Relaxed structures from a DFT study of Ti on Al's site at the threading edge (a-type) dislocation in AlN (P63mc)

They can include metastable forms and reference structures, such as a clean host or a free molecule. Learned potentials proposed many of the starting structures, and made any amorphous part.

The defect in the dipole's cell (Al339N340Ti, net moment 1 μB), relaxed in r2SCAN:
680
Lattice="26.4386 0 -0.0002 1.6211 26.9622 -0.0001 0 0 9.9566" pbc="T T T"
Al 22.235 16.158 0
Al 21.082 19.166 0.043
Al 18.099 19.405 0.001
Al 18.71 24.721 0
Al 19.848 22.119 0.074
N 8.999 9.065 1.82
N 23.622 18.941 1.828
N 19.974 21.989 1.85
N 22.152 0.141 1.901
N 18.883 0.2 1.902
N 25.453 0.238 1.898
N 2.343 0.412 1.896
N 15.555 0.399 1.901
N 5.664 0.591 1.897
N 12.238 0.592 1.9
N 8.953 0.676 1.9
N 20.545 2.822 1.896
N 23.776 2.819 1.896
N 0.609 2.918 1.896
N 17.298 2.917 1.899
N 3.926 3.09 1.897
N 13.991 3.104 1.9
N 7.286 3.304 1.9
N 10.637 3.318 1.902
N 18.994 5.529 1.894
N 22.171 5.476 1.891
N 25.357 5.507 1.892
N 2.142 5.627 1.896
N 15.787 5.66 1.899
N 5.436 5.845 1.904
N 12.5 5.887 1.907
N 8.984 6.255 1.932
N 20.659 8.193 1.883
N 23.722 8.172 1.882
N 17.621 8.307 1.885
N 26.779 8.253 1.882
N 3.345 8.439 1.879
N 14.641 8.501 1.881
N 6.228 8.728 1.856
N 11.776 8.781 1.856
N 22.205 10.877 1.874
N 25.194 10.912 1.874
N 19.228 10.977 1.877
N 1.704 11.092 1.876
N 16.299 11.186 1.88
N 4.608 11.349 1.871
N 13.395 11.41 1.872
N 7.5 11.614 1.857
N 10.495 11.634 1.857
N 20.744 13.622 1.864
N 23.698 13.562 1.862
N 26.619 13.742 1.871
N 17.848 13.88 1.879
N 3.081 14.001 1.875
N 14.927 14.078 1.877
N 6.004 14.225 1.87
N 8.998 14.312 1.868
N 11.995 14.258 1.871
N 22.239 16.197 1.852
N 25.122 16.362 1.859
N 19.396 16.569 1.873
N 1.556 16.657 1.876
N 16.461 16.756 1.878
N 4.492 16.866 1.875
N 13.508 16.913 1.877
N 7.486 16.979 1.875
N 10.506 16.993 1.876
N 21.059 19.229 1.905
N 26.386 19.299 1.873
N 18.08 19.415 1.875
N 2.891 19.499 1.877
N 5.917 19.625 1.88
N 15.089 19.564 1.881
N 8.981 19.679 1.881
N 12.048 19.657 1.882
N 24.068 21.772 1.887
N 27.388 22.032 1.888
N 4.176 22.205 1.888
N 16.842 22.157 1.885
N 7.366 22.31 1.888
N 10.533 22.338 1.888
N 13.689 22.286 1.889
N 22.118 24.403 1.913
N 25.486 24.504 1.902
N 2.395 24.707 1.895
N 18.721 24.673 1.907
N 5.689 24.875 1.893
N 15.42 24.855 1.896
N 8.942 24.973 1.894
N 12.173 24.967 1.895
Al 18.907 2.01 2.476
Al 22.156 1.954 2.475
Al 25.429 2.038 2.475
Al 2.3 2.203 2.476
Al 15.608 2.193 2.478
Al 5.636 2.391 2.476
Al 12.281 2.395 2.477
Al 8.963 2.489 2.476
Al 20.57 4.621 2.477
Al 23.768 4.618 2.477
Al 0.554 4.711 2.478
Al 17.363 4.716 2.478
Al 3.827 4.876 2.48
Al 14.102 4.894 2.481
Al 7.179 5.089 2.503
Al 10.741 5.112 2.498
Al 19.103 7.325 2.481
Al 22.185 7.271 2.479
Al 25.276 7.301 2.48
Al 1.911 7.417 2.482
Al 16.056 7.455 2.483
Al 4.916 7.61 2.484
Al 13.076 7.652 2.485
Al 7.756 7.918 2.488
Al 10.267 7.955 2.494
Al 20.689 9.982 2.478
Al 23.709 9.959 2.478
Al 26.72 10.043 2.479
Al 17.7 10.104 2.48
Al 3.24 10.235 2.478
Al 14.766 10.303 2.478
Al 6.143 10.506 2.473
Al 11.869 10.553 2.474
Al 9.003 10.763 2.472
Al 22.205 12.652 2.474
Al 25.203 12.688 2.475
Al 19.229 12.763 2.477
Al 1.704 12.883 2.476
Al 16.323 12.99 2.477
Al 4.611 13.138 2.475
Al 13.407 13.197 2.476
Al 7.522 13.364 2.477
Al 10.485 13.383 2.477
Al 23.722 15.316 2.47
Al 20.717 15.388 2.47
Al 26.638 15.522 2.475
Al 17.864 15.687 2.478
Al 3.088 15.794 2.476
Al 14.938 15.872 2.477
Al 6.019 15.999 2.477
Al 11.988 16.032 2.478
Al 9 16.081 2.477
Al 22.238 17.917 2.473
Al 25.093 18.125 2.468
Al 19.495 18.393 2.483
Al 1.485 18.452 2.477
Al 16.543 18.553 2.479
Al 4.44 18.651 2.476
Al 13.545 18.699 2.477
Al 7.463 18.759 2.476
Al 10.51 18.774 2.476
Al 22.731 20.478 2.462
Al 25.858 21.04 2.459
Al 18.398 21.194 2.469
Al 2.624 21.271 2.466
Al 5.803 21.407 2.471
Al 12.098 21.444 2.474
Al 15.234 21.351 2.474
Al 8.958 21.464 2.473
Al 23.839 23.581 2.469
Al 20.346 23.672 2.482
Al 27.218 23.813 2.469
Al 17.021 23.938 2.472
Al 4.084 23.989 2.471
Al 7.337 24.099 2.472
Al 10.555 24.129 2.474
Al 13.77 24.075 2.473
Al 22.127 26.245 2.474
Al 25.441 26.315 2.472
Al 2.337 26.497 2.473
Al 18.797 26.453 2.481
Al 15.479 26.648 2.475
Al 5.658 26.668 2.473
Al 8.944 26.772 2.473
Al 12.2 26.767 2.474
N 7.723 7.836 4.342
N 10.296 7.857 4.344
N 9.005 10.733 4.329
N 23.722 15.301 4.34
N 20.698 15.355 4.344
N 22.188 17.903 4.346
N 25.084 18.102 4.342
N 18.905 2.029 4.388
N 22.157 1.972 4.387
N 25.432 2.065 4.385
N 2.302 2.234 4.385
N 15.608 2.215 4.389
N 5.642 2.42 4.39
N 12.277 2.422 4.392
N 8.963 2.513 4.391
N 20.572 4.633 4.382
N 23.768 4.632 4.381
N 0.552 4.73 4.381
N 17.367 4.729 4.384
N 3.824 4.899 4.386
N 14.107 4.912 4.388
N 7.2 5.126 4.393
N 10.73 5.141 4.395
N 19.108 7.321 4.373
N 22.185 7.271 4.372
N 25.273 7.302 4.371
N 1.899 7.412 4.369
N 16.071 7.442 4.371
N 4.887 7.588 4.363
N 13.109 7.623 4.364
N 20.686 9.972 4.366
N 23.711 9.952 4.365
N 26.726 10.032 4.365
N 17.694 10.085 4.368
N 3.247 10.216 4.365
N 14.763 10.28 4.368
N 6.148 10.479 4.355
N 11.867 10.522 4.354
N 22.203 12.639 4.359
N 19.213 12.738 4.362
N 25.212 12.675 4.359
N 1.719 12.864 4.364
N 16.31 12.964 4.368
N 4.625 13.116 4.362
N 13.395 13.174 4.364
N 7.532 13.344 4.352
N 10.479 13.363 4.353
N 26.647 15.503 4.36
N 17.853 15.656 4.371
N 3.098 15.774 4.365
N 14.927 15.85 4.368
N 6.027 15.984 4.362
N 11.98 16.017 4.364
N 9 16.069 4.361
N 19.465 18.337 4.364
N 1.476 18.433 4.367
N 16.53 18.534 4.373
N 4.437 18.64 4.369
N 13.538 18.689 4.371
N 7.461 18.754 4.369
N 10.506 18.769 4.37
N 22.811 20.543 4.357
N 25.867 21.051 4.389
N 18.313 21.195 4.372
N 2.62 21.278 4.382
N 5.799 21.414 4.379
N 12.094 21.449 4.378
N 15.219 21.354 4.382
N 8.956 21.471 4.377
N 23.85 23.603 4.397
N 20.361 23.688 4.4
N 27.219 23.839 4.387
N 4.084 24.012 4.384
N 17.015 23.965 4.389
N 7.338 24.117 4.382
N 10.555 24.144 4.383
N 13.768 24.093 4.385
N 22.126 26.262 4.396
N 25.446 26.344 4.389
N 2.341 26.529 4.385
N 18.8 26.47 4.393
N 5.662 26.697 4.386
N 15.475 26.676 4.389
N 8.946 26.795 4.386
N 12.199 26.789 4.387
Al 5.426 5.854 4.941
Al 12.517 5.892 4.94
Al 8.993 6.31 4.862
Al 9.002 9.006 4.942
Al 22.22 16.18 4.919
Al 23.571 18.937 4.915
Al 21.025 19.319 4.881
Al 18.879 0.219 4.964
Al 22.151 0.162 4.962
Al 25.457 0.268 4.962
Al 2.346 0.443 4.963
Al 15.557 0.415 4.965
Al 5.667 0.616 4.962
Al 12.239 0.613 4.963
Al 8.955 0.695 4.961
Al 20.544 2.837 4.963
Al 23.777 2.839 4.962
Al 0.611 2.944 4.961
Al 17.297 2.935 4.962
Al 3.927 3.117 4.96
Al 13.994 3.124 4.961
Al 7.288 3.332 4.954
Al 10.638 3.34 4.955
Al 18.998 5.535 4.962
Al 22.172 5.484 4.962
Al 25.354 5.518 4.961
Al 2.135 5.64 4.957
Al 15.798 5.667 4.957
Al 20.659 8.187 4.965
Al 23.722 8.169 4.965
Al 26.777 8.248 4.965
Al 17.624 8.296 4.966
Al 3.34 8.425 4.965
Al 14.648 8.482 4.965
Al 6.233 8.695 4.955
Al 11.772 8.742 4.956
Al 22.203 10.864 4.966
Al 25.2 10.9 4.966
Al 19.218 10.958 4.966
Al 1.716 11.074 4.965
Al 16.288 11.163 4.965
Al 4.623 11.326 4.963
Al 13.384 11.385 4.964
Al 7.514 11.585 4.961
Al 10.486 11.604 4.961
Al 23.701 13.548 4.964
Al 20.729 13.599 4.964
Al 26.633 13.722 4.965
Al 17.832 13.854 4.963
Al 3.099 13.978 4.964
Al 14.913 14.055 4.965
Al 6.021 14.204 4.964
Al 11.983 14.238 4.965
Al 9.001 14.296 4.963
Al 25.121 16.344 4.961
Al 19.386 16.548 4.956
Al 1.566 16.636 4.964
Al 16.454 16.739 4.966
Al 4.502 16.849 4.967
Al 13.5 16.898 4.967
Al 7.49 16.968 4.966
Al 10.503 16.983 4.966
Al 26.358 19.281 4.964
Al 18.089 19.408 4.963
Al 2.879 19.489 4.969
Al 5.912 19.621 4.968
Al 15.089 19.558 4.969
Al 8.98 19.678 4.968
Al 12.047 19.654 4.968
Al 24.097 21.781 4.954
Al 19.968 21.911 5.039
Al 27.391 22.049 4.965
Al 4.175 22.219 4.966
Al 16.834 22.173 4.974
Al 7.366 22.321 4.966
Al 10.534 22.347 4.966
Al 13.688 22.294 4.969
Al 22.109 24.419 4.964
Al 25.489 24.536 4.961
Al 2.396 24.737 4.964
Al 18.731 24.663 4.97
Al 5.692 24.899 4.964
Al 15.422 24.876 4.967
Al 8.945 24.991 4.964
Al 12.174 24.984 4.965
N 6.228 8.728 6.835
N 11.776 8.781 6.834
N 8.999 9.066 6.798
N 4.608 11.35 6.85
N 13.395 11.41 6.85
N 7.5 11.614 6.835
N 10.495 11.634 6.835
N 23.702 13.546 6.84
N 20.74 13.604 6.844
N 26.617 13.742 6.85
N 6.004 14.225 6.848
N 8.998 14.312 6.847
N 11.995 14.259 6.849
N 22.241 16.12 6.779
N 25.111 16.362 6.841
N 23.624 18.977 6.809
N 21.042 19.252 6.83
N 26.373 19.3 6.849
N 22.153 0.142 6.878
N 18.884 0.201 6.881
N 25.453 0.238 6.876
N 2.343 0.411 6.874
N 15.554 0.399 6.878
N 5.664 0.591 6.876
N 12.238 0.592 6.878
N 8.953 0.676 6.878
N 20.545 2.822 6.874
N 23.777 2.819 6.874
N 0.61 2.918 6.874
N 17.298 2.917 6.877
N 3.926 3.09 6.875
N 13.991 3.104 6.878
N 7.286 3.304 6.878
N 10.637 3.318 6.88
N 18.993 5.528 6.872
N 22.171 5.475 6.869
N 25.357 5.506 6.87
N 2.143 5.627 6.874
N 15.786 5.66 6.878
N 5.436 5.845 6.882
N 12.5 5.887 6.885
N 8.984 6.255 6.91
N 20.659 8.19 6.861
N 23.723 8.17 6.86
N 17.621 8.306 6.863
N 26.779 8.251 6.86
N 3.345 8.439 6.858
N 14.641 8.501 6.86
N 22.205 10.87 6.851
N 25.195 10.907 6.851
N 19.226 10.971 6.855
N 1.704 11.092 6.855
N 16.299 11.186 6.859
N 17.851 13.881 6.859
N 3.08 14.002 6.854
N 14.928 14.079 6.855
N 19.416 16.573 6.865
N 1.552 16.659 6.854
N 16.467 16.758 6.856
N 4.491 16.866 6.854
N 13.51 16.913 6.855
N 7.486 16.979 6.853
N 10.506 16.993 6.854
N 18.081 19.423 6.853
N 2.887 19.5 6.855
N 5.915 19.625 6.858
N 15.088 19.565 6.86
N 8.981 19.679 6.859
N 12.048 19.658 6.86
N 24.058 21.774 6.885
N 20.018 21.977 6.882
N 27.384 22.031 6.873
N 4.175 22.204 6.868
N 16.849 22.159 6.875
N 7.366 22.31 6.867
N 10.533 22.338 6.867
N 13.69 22.286 6.869
N 22.121 24.41 6.889
N 25.486 24.504 6.881
N 2.394 24.706 6.874
N 18.722 24.671 6.879
N 5.689 24.875 6.872
N 15.421 24.855 6.876
N 8.942 24.973 6.873
N 12.173 24.968 6.874
Ti 22.215 17.92 7.396
Al 19.477 18.398 7.448
Al 22.64 20.553 7.42
Al 25.848 21.041 7.44
Al 18.416 21.205 7.429
Al 2.622 21.272 7.447
Al 5.802 21.407 7.45
Al 15.237 21.352 7.449
Al 23.835 23.593 7.443
Al 20.343 23.689 7.43
Al 27.217 23.814 7.448
Al 17.025 23.942 7.445
Al 4.083 23.989 7.45
Al 22.128 26.249 7.449
Al 25.442 26.316 7.45
Al 18.796 26.454 7.447
Al 18.907 2.011 7.454
Al 22.157 1.954 7.453
Al 25.429 2.038 7.453
Al 2.3 2.203 7.454
Al 15.608 2.193 7.455
Al 5.636 2.391 7.454
Al 12.281 2.396 7.455
Al 8.963 2.489 7.455
Al 20.57 4.621 7.455
Al 23.768 4.618 7.455
Al 0.554 4.71 7.456
Al 17.363 4.716 7.457
Al 3.827 4.876 7.459
Al 14.101 4.894 7.459
Al 7.179 5.089 7.481
Al 10.74 5.112 7.476
Al 19.103 7.324 7.459
Al 22.185 7.269 7.457
Al 25.277 7.3 7.458
Al 1.912 7.416 7.46
Al 16.055 7.454 7.462
Al 4.916 7.61 7.463
Al 13.076 7.652 7.463
Al 7.756 7.919 7.466
Al 10.267 7.955 7.472
Al 20.688 9.979 7.457
Al 23.71 9.956 7.456
Al 26.722 10.041 7.457
Al 17.699 10.102 7.458
Al 3.24 10.235 7.456
Al 14.766 10.304 7.456
Al 6.143 10.506 7.451
Al 11.869 10.553 7.452
Al 9.003 10.764 7.45
Al 22.206 12.642 7.452
Al 25.208 12.679 7.454
Al 19.224 12.753 7.456
Al 1.705 12.883 7.454
Al 16.323 12.991 7.455
Al 4.61 13.138 7.453
Al 13.408 13.198 7.454
Al 7.522 13.365 7.455
Al 10.486 13.384 7.455
Al 23.733 15.288 7.452
Al 20.713 15.358 7.453
Al 26.638 15.521 7.452
Al 17.867 15.688 7.453
Al 3.086 15.795 7.454
Al 14.941 15.873 7.454
Al 6.018 16 7.455
Al 11.989 16.033 7.455
Al 9 16.081 7.455
Al 25.103 18.118 7.454
Al 1.481 18.454 7.452
Al 16.542 18.557 7.451
Al 4.437 18.651 7.454
Al 13.545 18.7 7.454
Al 7.462 18.759 7.454
Al 10.51 18.774 7.454
Al 12.099 21.444 7.452
Al 8.958 21.464 7.452
Al 7.337 24.099 7.451
Al 10.555 24.129 7.452
Al 13.771 24.076 7.451
Al 2.337 26.496 7.451
Al 15.479 26.649 7.452
Al 5.658 26.668 7.451
Al 8.944 26.772 7.452
Al 12.2 26.767 7.452
N 25.273 7.302 9.35
N 1.899 7.412 9.347
N 16.071 7.444 9.35
N 4.887 7.588 9.341
N 13.109 7.624 9.343
N 7.723 7.836 9.32
N 10.296 7.857 9.322
N 20.686 9.972 9.345
N 23.712 9.952 9.344
N 26.727 10.032 9.344
N 17.694 10.087 9.346
N 3.247 10.216 9.343
N 14.763 10.282 9.346
N 6.148 10.479 9.333
N 11.867 10.523 9.333
N 9.005 10.734 9.307
N 22.204 12.638 9.336
N 19.214 12.741 9.341
N 25.215 12.672 9.337
N 1.72 12.865 9.342
N 16.311 12.967 9.346
N 4.626 13.117 9.34
N 13.396 13.175 9.342
N 7.532 13.345 9.33
N 10.48 13.363 9.331
N 23.724 15.294 9.324
N 20.713 15.36 9.329
N 26.646 15.505 9.335
N 17.859 15.664 9.343
N 3.098 15.774 9.343
N 14.931 15.852 9.345
N 6.027 15.984 9.34
N 11.982 16.017 9.341
N 9.001 16.069 9.339
N 22.231 17.866 9.317
N 25.079 18.108 9.315
N 1.472 18.433 9.342
N 19.512 18.373 9.344
N 16.55 18.537 9.348
N 4.435 18.641 9.347
N 13.545 18.689 9.349
N 7.461 18.755 9.348
N 10.509 18.769 9.348
N 18.38 21.188 9.347
N 18.905 2.036 9.366
N 22.159 1.976 9.365
N 25.432 2.064 9.363
N 2.302 2.233 9.364
N 15.605 2.223 9.366
N 5.641 2.42 9.368
N 12.277 2.422 9.37
N 8.963 2.512 9.37
N 20.573 4.635 9.36
N 23.769 4.633 9.359
N 0.552 4.73 9.359
N 17.367 4.731 9.362
N 3.824 4.899 9.364
N 14.106 4.915 9.366
N 7.2 5.126 9.372
N 10.729 5.141 9.373
N 19.108 7.322 9.351
N 22.186 7.272 9.351
N 22.637 20.537 9.351
N 25.819 21.04 9.368
N 2.608 21.276 9.361
N 15.237 21.35 9.357
N 5.796 21.414 9.357
N 12.1 21.448 9.357
N 8.956 21.47 9.356
N 23.83 23.606 9.373
N 20.351 23.767 9.359
N 27.211 23.835 9.364
N 4.081 24.01 9.362
N 17.026 23.965 9.368
N 7.337 24.117 9.361
N 10.556 24.144 9.361
N 13.771 24.091 9.363
N 22.129 26.276 9.373
N 25.443 26.342 9.367
N 2.339 26.527 9.364
N 18.793 26.498 9.365
N 5.661 26.696 9.364
N 15.476 26.677 9.367
N 8.946 26.794 9.365
N 12.199 26.788 9.366
Al 8.993 6.31 9.84
Al 18.88 0.23 9.942
Al 22.153 0.168 9.941
Al 25.456 0.267 9.94
Al 2.345 0.442 9.941
Al 15.551 0.429 9.945
Al 5.667 0.616 9.94
Al 12.238 0.613 9.941
Al 8.955 0.695 9.94
Al 20.545 2.841 9.942
Al 23.778 2.84 9.941
Al 0.611 2.943 9.94
Al 17.297 2.939 9.941
Al 3.927 3.117 9.938
Al 13.992 3.128 9.939
Al 7.288 3.332 9.932
Al 10.637 3.341 9.933
Al 18.998 5.536 9.94
Al 22.172 5.485 9.941
Al 25.354 5.519 9.939
Al 2.135 5.639 9.935
Al 15.797 5.668 9.935
Al 5.426 5.853 9.919
Al 12.516 5.893 9.918
Al 20.659 8.188 9.944
Al 23.722 8.169 9.943
Al 26.778 8.248 9.943
Al 17.624 8.297 9.944
Al 3.341 8.425 9.943
Al 14.648 8.483 9.943
Al 6.233 8.695 9.934
Al 11.772 8.742 9.935
Al 9.001 9.006 9.92
Al 22.203 10.864 9.945
Al 25.201 10.899 9.946
Al 19.218 10.96 9.946
Al 1.716 11.075 9.943
Al 16.289 11.164 9.943
Al 4.623 11.326 9.941
Al 13.384 11.385 9.942
Al 7.514 11.585 9.939
Al 10.486 11.605 9.94
Al 23.704 13.541 9.946
Al 20.731 13.597 9.946
Al 26.634 13.724 9.944
Al 17.833 13.857 9.943
Al 3.1 13.978 9.942
Al 14.913 14.056 9.944
Al 6.021 14.204 9.943
Al 11.984 14.239 9.944
Al 9.001 14.296 9.941
Al 25.123 16.345 9.944
Al 19.39 16.544 9.94
Al 1.566 16.636 9.944
Al 16.456 16.739 9.947
Al 4.501 16.849 9.945
Al 13.502 16.898 9.946
Al 7.49 16.968 9.944
Al 10.504 16.983 9.945
Al 23.584 18.945 9.935
Al 2.876 19.487 9.949
Al 5.912 19.621 9.947
Al 15.097 19.554 9.949
Al 8.981 19.677 9.946
Al 12.051 19.653 9.947
Al 24.038 21.786 9.933
Al 27.372 22.045 9.942
Al 4.17 22.218 9.944
Al 7.365 22.321 9.944
Al 10.536 22.346 9.945
Al 13.695 22.292 9.946
Al 22.112 24.445 9.948
Al 25.484 24.534 9.942
Al 2.393 24.734 9.943
Al 5.691 24.898 9.943
Al 15.422 24.876 9.946
Al 8.945 24.99 9.942
Al 12.176 24.983 9.943
Al 26.357 19.278 9.95
Al 16.842 22.171 9.951
